| crystal | symmetry | method | magnetic moment [μB/atom] |
|---|---|---|---|
| Ca3YH9 | Pm-3m | DFT (PBE) | 0.0 |
| Zr2Be2S | P-6m2 | DFT (r2SCAN) | 0.0 |
| Mn2Fe2Se5 | C2 | DFT (r2SCAN) | 0.0 |
| SrCaSbH | Cmcm | hybrid DFT (HSE06) | 0.0 |
| FeVO4·H2O | P-1 | DFT (PBE) | 0.0 |
| CsCoO2 | P4/nmm | r2SCAN+U | 0.0 |
| KMn3O6 | P21/m | DFT (r2SCAN) | 0.0 |
| Cr3ReB2 | Fdd2 | DFT (r2SCAN) | 0.0 |
| RbAu | P63/mmc | DFT (PBE) | 0.0 |
| GeH3Br | Cmc21 | r2SCAN+D4 | 0.0 |
| KHgAs | P63/mmc | hybrid DFT (HSE06) | 0.0 |
| ZnWTeO6 | P21212 | DFT (r2SCAN) | 0.0 |
| β-SO3 | P21/c | DFT (r2SCAN) | 0.0 |
| BaAu2SiS4 | I-42m | hybrid DFT (HSE06) | 0.0 |
| Mn2VWO6 | P1 | r2SCAN+U | 0.7 |
| CeNiSi2 | Cmcm | DFT (r2SCAN) | 0.0 |
| RhO(OH) | R3m | optB86b-vdW | 0.0 |
| FeCo3P2 | Pmn21 | DFT (r2SCAN) | 0.0 |
| Ca3GeN | Pm-3m | DFT (r2SCAN) | 0.1 |
| Co3O4 | Pmma | DFT (r2SCAN) | 0.0 |
| Cs2AgVS4 | Fddd | DFT (r2SCAN) | 0.0 |
| CrB-type TaB | - | DFT (PBE) | 0.0 |
| Li5In4 | P-3m1 | DFT (r2SCAN) | 0.0 |
| FeNiBe2Si | I4mm | DFT (r2SCAN) | 0.0 |